HSE06 predicts that the cadmium mercury beryllium telluride Cd₂HgBeTe₄ (#8) has a mean distance from the Be site to its 4 nearest neighbours of 2.521 Å.